DFT results

* Hf3Zr5N2 in Ibam, (100) surface: DFT-r2SCAN surface energy 1.65 J/m²
* CaYMgTaO6 in Pc: DFT-r2SCAN bulk modulus 161 GPa
* beryllium hafnium zirconium chloride (BeHf4Zr2Cl12) in P-1: DFT-HSE06 theoretical band gap 1.63 eV
* h-BN-type ZnO: DFT-r2SCAN formation energy -1.57 eV per atom [measured: ZnO (zincite, P63mc): formation enthalpy = -348.3 kJ/mol (298 K)]
* Ba2MgTeO6 in R-3m: DFT-r2SCAN shear modulus 62 GPa, Young's modulus 156 GPa
* CaZnO2 in R-3m: HSEsol theoretical band gap 3.86 eV
* lanthanum indium aluminum oxide (La3In2Al3O12) in Ia-3d: DFT-r2SCAN binding energy of a hydrogen-like donor 67.67 meV, orbital radius of a hydrogen-like donor 8.4 Å, static permittivity that screens a point charge 12.8
* Ni4Pt3 in R3: DFT-r2SCAN volume 12.9 Å³ per atom
* lithium bismuth sulfide (Li7BiS2) in C2/m, (310)-oriented surface: r2SCAN+rVV10 ionization potential 3.43 eV
* strontium aluminum oxide (SrAl2O4) in C2, (110)-oriented surface: DFT-r2SCAN surface energy 1.42 J/m²
* CuAlSi2P4 in I-42m: DFT-r2SCAN density 3.05 g/cm³, energy above competing phases 34 meV/atom, cohesive energy 4.17 eV/atom
* Lu8Sc7In4HfN20 in R3m: DFT-r2SCAN density 8.82 g/cm³, energy above competing phases 62 meV/atom, cohesive energy 6.03 eV/atom, states at Fermi level 0.07 per eV per atom
* Al4CON2 in I-42m, (213) surface: DFT-r2SCAN (remark: may be polar) surface energy 2.67 J/m²
* OsAs2Se in Pnnm: DFT-r2SCAN volume 18.6 Å³ per atom
* titanium tungsten carbide (TiWC2) in P63/mmc: DFT-r2SCAN shear modulus 243 GPa, Young's modulus 585 GPa
* Ba2La8Al2O2N3 in P4/mmm: DFT-r2SCAN density 5.89 g/cm³, energy above competing phases 180 meV/atom, cohesive energy 4.94 eV/atom, states at Fermi level 0.49 per eV per atom
* Li23N8H in Pmn21: DFT-HSE06 density 1.68 g/cm³, energy above competing phases 13 meV/atom
* scandium copper antimonide (ScCuSb) in P-6m2: DFT-r2SCAN bulk modulus 87 GPa
* BiIn2O3F3 in Pbcm, (100)-oriented surface: r2SCAN+rVV10 surface energy 0.38 J/m²
* Cs3Rb3In6Sb4Te8 in P-1: r2SCAN+rVV10 formation energy -0.72 eV per atom
* neodymium nickel silicide (NdNiSi) in P4/nmm: r2SCAN+rVV10 formation energy -0.75 eV per atom
* BaSrAlTaO6 in F-43m: DFT-r2SCAN bulk modulus 183 GPa
* TiRh6Be5 in Cmmm: DFT-r2SCAN net magnetic moment 0.00 μB per atom
* Ca3BiBO3 in P63/mmc: DFT-r2SCAN density 4.29 g/cm³, cohesive energy 5.28 eV/atom
* Sc2CSe in Fd-3m, (100) surface: RPBE adsorption energy of N by RPBE -0.74 eV
* InNHF in P21: HSE06+D3 net magnetic moment 0.00 μB per atom
* Nb4C2SeCl2 in R3m: optB86b-vdW exfoliation energy 21.4 meV/Å²
* LaTeBr in Pnma: r2SCAN+rVV10 density 5.34 g/cm³, energy above competing phases 62 meV/atom, cohesive energy 4.76 eV/atom
* scandium tin nitride (Sc14Sn3N13) in R-3m: r2SCAN+rVV10 shear modulus 120 GPa, Young's modulus 289 GPa
* BeCN2 in P-1: DFT-r2SCAN density 2.13 g/cm³, energy above competing phases 60 meV/atom, cohesive energy 5.77 eV/atom
* calcium zirconium oxide (CaZr4O9) in C2/m: DFT-r2SCAN bulk modulus 154 GPa
* Cd7Te6S in R3m: DD-r2SCANH with spin-orbit coupling excess of the least direct gap over the band gap by DD-r2SCANH 0.00 eV